Crystal; Space group; Method; Result
Pt₂RhBa₆; No. 58; r2SCAN; volume 43.3 Å³/atom
Al₃YCl₁₂; No. 151; r2SCAN+rVV10; energy of formation -2.03 eV/atom
Mn₄Sb₂O₉; No. 165; r2SCAN; "shear modulus 56 GPa; Young's modulus 150 GPa"
Zr4Co7Ge6; Im-3m; r2SCAN; net moment 0.06 μB/atom
In₅Te; No. 8; r2SCAN; volume 29.1 Å³/atom
spinel cadmium chromite; -; HSE06; computed band gap 3.96 eV
Zn₂MgS₃; No. 36; strained cells' stresses (r2SCAN+rVV10); longitudinal modulus, as AMSET was given it 111 GPa
Nb₄BaO₅F; No. 123; r2SCAN; "spin polarisation of the current, negative for the minority spin 0.00 %; lowest plasma frequency of any direction 0.41 eV; highest plasma frequency of any direction 3.69 eV; resistivity times mean free path 28.0 10⁻¹⁶ Ω m²; resistivity times mean free path, along the best axis 18.8 10⁻¹⁶ Ω m²; root-mean-square Fermi velocity 5.11 10⁵ m/s"